Computed values

Crystal, Symmetry, System, Method, Remark, Result
Co₃NiGeSi₃, "R3, #146", "Cu dopant on a Ge site (Cu(Ge)), 1 in 4", DFT-PBEsol, -, DOS within ~0.4 eV of E_F 0.338 states/eV per atom
PdAu, "R3̄m, #166", "Ag dopant on an Au site (Ag(Au)), 1 in 16", LAK, doubtful, DOS within ~0.4 eV of E_F 0.571 states/eV per atom
ThAl₂, "P6/mmm, #191", "neutral interstitial Th (Thᵢ), 36-atom cell", DFT-r2SCAN, -, DOS within ~0.4 eV of E_F 0.556 states/eV per atom
copper monoxide, -, "Bi dopant on a Cu site (Bi(Cu)) in a sheet, 12.5% Bi", DFT-PBEsol, doubtful, DOS within ~0.4 eV of E_F 0.352 states/eV per atom
tantalum disilicide, "P3₂12, #153", "neutral vacant Si site (Va(Si)), 27-atom cell", DFT-PBE, -, DOS within ~0.4 eV of E_F 0.307 states/eV per atom
HfTaSe₄, -, "Cl dopant on a Se site (Cl(Se)) (next to 1 Hf and 2 Ta) in a sheet, under -3% of biaxial strain in its plane, 6.25% Cl", DFT-r2SCAN, -, DOS within ~0.4 eV of E_F 0.255 states/eV per atom
VRuCoNiSi8, Cm, -, DFT-PBEsol, -, DOS within ~0.4 eV of E_F 0.362 states/eV per atom; ΔE_mix vs. C2/m Ru₂CoNiSi₈ and C2/m V₂CoNiSi₈ 16.30 meV per atom
GaTe, P-3m1, "Zn substituting for Ga, 1 in 18", DFT-PBE, -, DOS within ~0.4 eV of E_F 0.298 states/eV per atom
C15 ZrV₂, "Fd3̄m, #227", "neutral Zr on the vanadium site (Zr(V)), 24-atom cell", DFT-PBEsol, -, DOS within ~0.4 eV of E_F 1.670 states/eV per atom
ordered Zr₀.₅Hf₀.₅N, "P4/mmm, #123", -, DFT-PBE, -, DOS within ~0.4 eV of E_F 0.303 states/eV per atom
SnGeSi, "P3m1, #156", "neutral vacant Ge site (Va(Ge)) (next to 4 Si), 24-atom cell", DFT-PBEsol, -, DOS within ~0.4 eV of E_F 0.242 states/eV per atom
Ge₂Si₃C₃Sn₂, "P3m1, #156", "Sb dopant on a Sn site (Sb(Sn)) (3-fold site), 1 in 6", DFT-PBE, -, DOS within ~0.4 eV of E_F 0.172 states/eV per atom